Calculated properties

transition-state theory on rev-vdW-DF2//r2SCAN+rVV10 predicts that the reaction C6H12BO3* + H* → C6H13BO3 at a full inhibitor layer of pinacolborane (bound by HBpin + H* → BC6H12O2* + H2; 3.3 per nm²) on amorphous HfO<sub>2</sub> surface bearing 6.7 OH groups per nm² (in-plane cell area 1.19 nm²) (remark: r2SCAN+rVV10 missed its lab check on layers' densities and losses; one patch of a glass that a learned potential made) has a forward activation energy from the Arrhenius equation at 250 °C of 1.12 eV, a log10 of the forward rate coefficient in s⁻¹ at 250 °C of 2.1, a log10 of the backward rate constant (s⁻¹) at 250 °C of 9.8, an Arrhenius activation energy for desorption of the gaseous product at 250 °C of 1.14 eV and a log10 k<sub>des</sub> (k<sub>des</sub> in s⁻¹) for the gaseous product at 250 °C of 7.7.
r2SCAN meta-GGA gives a Ga atom (bonded to 4 O; 3.32 Å from the defect) at an O vacancy holding one H (charge +1; as H on metal; the missing O was bonded to 1 In, 1 Ga and 2 Zn; nearest metals Zn at 1.6 Å, In at 2.0 Å, Ga at 2.5 Å, Zn at 3.1 Å and Zn at 3.3 Å) in amorphous In-Ga-Zn-O (In:Ga:Zn = 1:1:2) (remark: not checked against measurements; a learned potential made the glass; includes a lasting rearrangement of the glass; without the cell's charged background, about 0.2 eV higher per unit of positive charge; with the core hole its sign may differ) a Ga 1s binding energy shift without final-state effects, relative to the Ga average in the defect-free film of 0.41 eV and a defect-induced initial-state shift in the Ga 1s binding energy of the same atom of 0.10 eV.
rev-vdW-DF2 gives surface reaction Ir(CH<sub>3</sub>C(O)CC(CH<sub>3</sub>)O)(CO)<sub>2</sub>* = Ir(CO)<sub>2</sub>* + CH<sub>3</sub>C(O)CC(CH<sub>3</sub>)O* at Ir(211) (remark: this method missed its lab check) an E<sub>a</sub> from the adsorbed reactant of 0.37 eV.
LAK on r2SCAN geometries gives an O atom (bonded to 3 In; 3.21 Å from the defect) at an O vacancy holding one H (charge +1; as H on metal; the missing O was bonded to 4 In; nearest metals In at 2.2 Å, In at 2.3 Å, In at 2.5 Å, In at 2.7 Å and Zn at 2.9 Å) in amorphous In-Zn oxide (In:Zn = 5:1) (remark: such values missed their lab check; a learned potential made the glass) a C_Q(¹⁷O) of 4.43 MHz.